DFT (PBEsol) run on RbNaZnF6 in P312 finished: volume = 17.5 Å³ per atom
hybrid DFT (HSE06) run on OsCsF₆ in R-3, -1.5% uniaxial deformation along [1-100] (remark: doubtful: two programs disagree under PBEsol) finished: volume = 19.5 Å³ per atom
rigid-ion Morse (force field) run on Zn₂MgO₃ in I4/mmm, +0.75% (001) biaxial strain finished: volume = 9.3 Å³ per atom
DFT (PBEsol) run on GeSi4C in Cm finished: volume = 16.6 Å³ per atom
r2SCAN+D3(BJ) run on ZnPSeS₂ in P-1 finished: volume = 20.7 Å³ per atom
DFT (r2SCAN) run on cubic perovskite MoBaO₃ finished: volume = 13.2 Å³ per atom
DFT (PBEsol) run on Ag₃Sb₁₁ in Cm finished: volume = 32.1 Å³ per atom
DFT (PBEsol) run on In3B2P3As2 in Imm2 finished: volume = 20.0 Å³ per atom
DFT (PBEsol) run on Zn₃CdS₄ in P-4m2 finished: volume = 20.5 Å³ per atom
DFT (PBEsol) run on RbCsH₂S₂ in Pm, -0.75% (100) biaxial strain finished: volume = 27.5 Å³ per atom
AM05 run on CuPdBa₂ in Amm2 finished: volume = 30.3 Å³ per atom
DFT (LDA) run on Al₃Ga₃N₂As₄ in P3m1 finished: volume = 18.3 Å³ per atom